Simulation summary

Cr<sub>4</sub>CN<sub>3</sub> (space group P-6m2, hexagonal)
functional: r2SCAN
remark: the magnetic order is undecided
maximum local magnetic moment: 1.29 μ_B
magnetic polarization J: 0.03 T
Fermi-level spin polarization magnitude: 16 %
energy of the lowest non-ferromagnetic order relative to the ferromagnetic state: -4 meV per magnetic atom

Ga<sub>3</sub>WMo<sub>3</sub>Se<sub>11</sub> (space group P321, trigonal)
functional: r2SCAN+rVV10
average volume per atom: 22.6 Å³ per atom

Hf<sub>2</sub>TaBe<sub>2</sub>Ge<sub>2</sub> (space group Immm, orthorhombic)
functional: r2SCAN
E<sub>f</sub>: -0.53 eV/atom

Pd5Au2O8 (space group P21/c)
functional: r2SCAN
density ρ: 8.80 g/cm^3
ΔE vs. competing phases: 42 meV atom⁻¹
crystal binding energy relative to isolated atoms: 3.73 eV/atom

YNi2Cu2Zn (space group Cmmm)
functional: r2SCAN
E<sub>f</sub>: -0.30 eV/atom

Ag<sub>2</sub>MgSiSe<sub>4</sub> (space group I-42m, tetragonal)
functional: Boltzmann equation in r2SCAN+rVV10
relative coherence contribution to the lattice thermal conductivity at 300 K (BTE, r2SCAN): 27.11 %
lattice thermal conductivity anisotropy ratio κ<sub>max</sub>/κ<sub>min</sub> at 300 K (BTE, r2SCAN): 1.62
κ<sub>lat</sub> along the lowest-conductivity axis (T = 300 K, BTE, r²SCAN): 0.46 W m-1 K-1
mean relative phonon linewidth at 300 K (BTE, r2SCAN): 7.98 %
r2SCAN BTE lattice thermal conductivity at 300 K, averaged over x, y and z: 0.65 W m-1 K-1

TiNb<sub>3</sub>C<sub>3</sub> (space group Pm-3m, cubic)
functional: PBEsol
E<sub>f</sub>: -0.56 eV/atom

ZnGa<sub>2</sub>SnN<sub>4</sub> (space group I-4, tetragonal), (102) surface
functional: r2SCAN
specific surface energy: 1.88 J m-2

Sr<sub>3</sub>Ti<sub>3</sub>O<sub>8</sub> (space group Pmmm, orthorhombic)
functional: r2SCAN
minimum plasma frequency over all directions: 1.25 eV
maximum plasma frequency over all directions: 3.66 eV
unscreened plasma frequency along a: 2.00 eV
ω<sub>p</sub>,b: 3.66 eV
intraband plasma frequency for c-axis polarisation: 1.25 eV
root-mean-square band velocity at E<sub>F</sub>: 3.60 10⁵ m/s

BaZnSnWO<sub>6</sub> (space group R3m, rhombohedral)
functional: HSE06
computed band gap: 3.28 eV

Bi<sub>3</sub>V<sub>3</sub>O<sub>11</sub> (space group R-3, rhombohedral)
functional: r2SCAN
bulk modulus K: 86 GPa

NbBeSi (space group P6<sub>3</sub>/mmc, hexagonal), spin-orbit: if heavy
functional: r2SCAN
electrical resistivity due to phonon scattering at 300 K in the direction of highest conductivity (r²SCAN plus any spin-orbit coupling correction): 12.44 micro-ohm cm
resistivity anisotropy ρ<sub>max</sub>/ρ<sub>min</sub> (r2SCAN, with any spin-orbit correction): 1.57
electrical resistivity due to phonon scattering at 77 K in the Ziman approximation, using r2SCAN with any correction for spin-orbit interaction: 1.92 micro-ohm cm
d ln ρ<sub>e</sub>-ph/dT at T = 300 K (r2SCAN, SOC-corrected where applicable): 0.396 % per K
electron transport relaxation time τ<sub>tr</sub> at 300 K (Drude model, r2SCAN, incl. any SOC correction): 10.8 fs
plasma frequency ω<sub>p</sub> (r²SCAN, with any spin-orbit correction): 5.25 eV

CaAlSi (space group Pnma)
functional: r2SCAN
density ρ: 2.53 g/cm^3
ΔE vs. competing phases: 34 meV atom⁻¹
crystal binding energy relative to isolated atoms: 3.86 eV/atom
density of states at the Fermi energy: 0.33 per eV per atom

Cd2SbAs (space group P21/c)
functional: r2SCAN+rVV10
max. principal κ<sub>L</sub> (300 K, BTE, r2SCAN): 0.65 W m-1 K-1

NiCu7 (space group Fm-3m)
functional: r2SCAN
E<sub>f</sub>: 0.01 eV/atom

SrGe<sub>3</sub>Se<sub>4</sub> (space group R3m, rhombohedral)
functional: B3LYP
remark: without LO-TO splitting
highest Γ-point phonon frequency: 184 1/cm